compound & space group & system & theory & result \\
\hline
Na2CuO2 & Immm & (010) surface, 4.5 Å film & r²SCAN & work function 2.82 eV \\
Mg3Se2S & Cmc21 & (010) surface, 7.2 Å film & HSE06@PBE & ionization energy 6.98 eV \\
InAlO$_{3}$ & R32 & - & GGA-PBE & mean electron mass 0.25 m_e \\
pyrargyrite (silver thioantimonite) & - & Ti$_{\mathrm{Sb}}$, on 1 of 4 sublattice sites & vdW-DF-cx & net spin moment of the cell 1 μB; largest spin moment on one atom 0.773 μB \\